PdCu2Sn4 [R-3m], (10-11)-oriented surface, 3.7 Å thick
functional: LDA
surface energy: 0.9 J/m^2

LaScTiIr2 [I-4m2], (100)-oriented surface, 4.3 Å thick
functional: vdW-DF
remark: doubtful: it includes the strain energy of another functional's geometry
surface energy: 1.5 J/m^2

Y5SbBi4 [Immm], (100) surface, 6.6 Å film
functional: PBEsol
surface energy: 1.1 J/m^2

La4YSe5 [I4/m], (001)-oriented surface, 9.0 Å thick
functional: r2SCAN+SOC
remark: doubtful: it includes the strain energy of another functional's geometry
surface energy: 0.5 J/m^2

Rb2MnHgCl6 [Fm-3m], (100)-oriented surface, 10.8 Å thick
functional: HSE06
remark: not the ground state
surface energy: 0.2 J/m^2

CsCaMnCl6 [C2], (100) surface, 13.8 Å film
functional: PBEsol
surface energy: 0.1 J/m^2

Sr4Sb2O [I4mm], (100)-oriented surface, 7.4 Å thick
functional: SCAN+rVV10
remark: doubtful: it includes the strain energy of another functional's geometry
surface energy: 0.9 J/m^2

PbTe2 [Pa-3], (001)-oriented surface, 11.4 Å thick
functional: WC
remark: doubtful: it includes the strain energy of another functional's geometry
surface energy: 0.2 J/m^2

Nb3Al2 [P4/mbm], (100)-oriented surface, 17.4 Å thick
functional: r2SCAN+SOC
remark: doubtful: it includes the strain energy of another functional's geometry
surface energy: 2.6 J/m^2

AuSn5Sb4 [I4/mmm], (100)-oriented surface, 4.2 Å thick
functional: r2SCAN+SOC
remark: doubtful: it includes the strain energy of another functional's geometry
surface energy: 0.3 J/m^2

SrRhZn [P4/nmm], (100)-oriented surface, 11.2 Å thick
functional: AM05
remark: doubtful: it includes the strain energy of another functional's geometry
surface energy: 1.1 J/m^2

LaCuO3 [Pbcm], (010) surface, 19.0 Å film
functional: r2SCAN
surface energy: 1.1 J/m^2

ThNiSi [I41md], (110)-oriented surface, 4.3 Å thick
functional: SevenNet-l3i5 (machine-learned potential)
surface energy: 1.4 J/m^2

YPt2Cu [I4/mmm], (100) surface, 4.1 Å film
functional: HSE06
remark: doubtful: it includes the strain energy of another functional's geometry
surface energy: 1.5 J/m^2

Rb3CoH6 [Fm-3m], (110)-oriented surface, 6.0 Å thick
functional: PBEsol
surface energy: 0.3 J/m^2

CsRbO2Cl [Cm], (010)-oriented surface, 4.9 Å thick
functional: PBEsol
remark: doubtful: the reference from which the result counts may be unsound
surface energy: 0.2 J/m^2

Mn2Bi3 [R-3c], (0001)-oriented surface, 8.7 Å thick
functional: MACE-MPA-0 (machine-learned potential)
surface energy: 0.8 J/m^2

NbMo [Fd-3m], (311) surface, 7.7 Å film
functional: optB88-vdW
remark: doubtful: it includes the strain energy of another functional's geometry
surface energy: 3.0 J/m^2

In4AlAsSb4 [Imm2], (100)-oriented surface, 9.0 Å thick
functional: r2SCAN+D3(BJ)-ATM+SOC
remark: doubtful: it includes the strain energy of another functional's geometry
surface energy: 0.6 J/m^2

MnAgZn [P4/nmm], (110)-oriented surface, 3.9 Å thick
functional: PBEsol
surface energy: 1.7 J/m^2

TlPS3 [Immm], (110)-oriented surface, 20.5 Å thick
functional: r2SCAN+SOC
remark: doubtful: it includes the strain energy of another functional's geometry
surface energy: 0.1 J/m^2

PuPt2Si2 [P4/nmm], (100)-oriented surface, 4.2 Å thick
functional: SOGGA
remark: not the ground state; doubtful: it includes the strain energy of another functional's geometry
surface energy: 1.7 J/m^2

Pt2Ga2Al [P-3m1], (11-20)-oriented surface, 12.7 Å thick
functional: HSE12
remark: doubtful: it includes the strain energy of another functional's geometry
surface energy: 1.4 J/m^2

NiAgBi2 [P-3m1], (11-20)-oriented surface, 12.9 Å thick
functional: HSE06
remark: doubtful: it includes the strain energy of another functional's geometry
surface energy: 0.7 J/m^2

Sc2HfGe2 [P4/mbm], (100)-oriented surface, 7.1 Å thick
functional: r2SCAN
surface energy: 1.9 J/m^2

Pd2Cu3Ga8 [Cmmm], (010)-oriented surface, 18.4 Å thick
functional: PET-OMat-S (machine-learned potential)
surface energy: 0.9 J/m^2

MgZr2 [C2/m], (10-11)-oriented surface, 8.2 Å thick
functional: r2SCAN
surface energy: 1.5 J/m^2

MoSiC2 [R3m], (11-20)-oriented surface, 9.3 Å thick
functional: LDA
remark: doubtful: it includes the strain energy of another functional's geometry
surface energy: 2.2 J/m^2

NaLiZnO2 [C2/m], (100) surface, 10.5 Å film
functional: r2SCAN+D3(BJ)
surface energy: 0.8 J/m^2

La2PdGa [P4/mmm], (110)-oriented surface, 12.9 Å thick
functional: PBEsol
surface energy: 0.9 J/m^2

BaSrPd2P2 [P-3m1], (11-20) surface, 8.3 Å film
functional: MACE-MPA-0 (machine-learned potential)
surface energy: 0.9 J/m^2

Ti2NbPd8 [C2/m], (001) surface, 6.0 Å film
functional: PET-MAD-S 1.6 (machine-learned potential)
surface energy: 1.9 J/m^2